Computed values

hybrid DFT (HSE06) gives Cr2SeS2 [C2/m] a calculated bandgap energy of 0.5 eV. DFT (r2SCAN) predicts that Li2ZrN2 (lithium zirconium nitride) [P-3m1, #164] has a density of 4.38 g/cm^3, an E_hull (compound itself excluded from the hull) of -114 meV/atom and an E_coh of 5.00 eV per atom.